DFT results

Calculations on Ag2 F1 in P-3m1 with GGA-PBE yield a density of states within about 0.2 eV of the Fermi level of 0.117 states/eV per atom.
With RPBE, we obtain for a Hf1 Si2 Ti1(100) slab in Pmn2₁ (7.4 Å slab) a density of states within about 0.2 eV of the Fermi level of 0.573 states/eV per atom.